Crystal	Symmetry	Case	lab value	Theory	Remark	Result
tetragonal ordered Mg₀.₅Zn₀.₅O	P4/mmm, #123	+1.5% biaxial strain in the (001) plane	-	vdW-DF-cx	-	softest optical mode frequency at q = 0 (negative if unstable) 184.0 1/cm
RuCoIrTiSi8	Pmm2	on the lattice of RuCoIrNiSi8	-	RPBE	-	electronic density of states near the Fermi level (within about 0.4 eV) 0.395 states/eV per atom
monoclinic IrPtRu₂Si₄	Pm, #6	-	-	PW91	-	calculated E_gap 0.00 eV
hcp Li	-	-	-	revPBE	-	electronic density of states near the Fermi level (within about 0.2 eV) 0.489 states/eV per atom; ⟨vF⟩ 7.980 10⁵ m/s
monoclinic AlIn₃Sc₃N₇	Cm, #8	+1% biaxial strain in the (001) plane	-	MACE-MPA-0 (machine-learned potential)	-	volume 11.9 Å³ per atom
orthorhombic TaCrS₄	Cmmm, #65	+1.5% uniaxial strain along [010], other dimensions held	-	GGA-PBE	-	electronic density of states near the Fermi level (within about 0.2 eV) 0.378 states/eV per atom; spin polarization near the Fermi level 56.40 %; largest single-site spin moment (m_max) 2.599 μB
monoclinic ordered ZnS₀.₂₅Se₀.₃₇₅Te₀.₃₇₅	Pm, #6	-4.5% biaxial strain in the (001) plane, other dimensions held	-	GGA-PBE	-	average nearest-neighbour interatomic distance 2.404 Å; shortest S nearest-neighbour distance 2.309 Å; longest center-to-vertex distance in the S coordination polyhedron 2.357 Å
monoclinic Mn₂OS	P2₁/m, #11	-	-	SevenNet-l3i5 (machine-learned potential)	doubtful: it relaxed to a cell whose proportions differ from the given one's by over 8%	incompressibility 58 GPa
BaPbZr2O6	P4/mmm	+1% biaxial strain in the (001) plane	-	DFT-LDA	doubtful	direction-averaged hole mass mh (harmonic mean) 1.481 m_0
Ca2TiSnO6	P4/mmm	-	-	GGA-PBEsol	-	volume 12.2 Å³ per atom
cubic PbIn	Pm3̄m, #221	on the lattice of LiPb	-	GGA-PBE	-	average nearest-neighbour interatomic distance 3.087 Å; average In-site bond length (8 nearest neighbors) 3.087 Å
La3YO6	Pm	-1.5% biaxial strain in the (001) plane	-	r²SCAN	-	calculated lowest direct bandgap 4.343 eV
SnHfS₄	-	two-dimensional crystal	-	HSE	-	IP 7.27 eV
Cr3Si-type PtV₃	-	-	a = 4.817 Å (A15)	GGA-PBE	-	crystallographic density Dx 10.40 g/cm3; average nearest-neighbour interatomic distance 2.475 Å; unit-cell edge length a 4.808 Å; average Pt-site bond length (12 nearest neighbors) 2.688 Å
orthorhombic ordered Ge₀.₂₅Si₀.₇₅O₂	Pmmm, #47	-	-	GGA-PBEsol	-	direction-averaged hole mass mh (harmonic mean) 1.248 m_0
trigonal ordered Mg₀.₃₇₅Zn₀.₆₂₅O	P3m1, #156	P3m1 order with 12% unlike pairs	-	GGA-PBE	doubtful: it includes the strain energy of another functional's geometry	enthalpy of formation -1.83 eV/atom